DFT results

## GaAl6SiAs8 (P1, No. 1), near configuration
PBE+D3(BJ) results
remark: doubtful: it includes the strain energy of another functional's geometry
defect–defect interaction energy (negative if attractive): -0.131 eV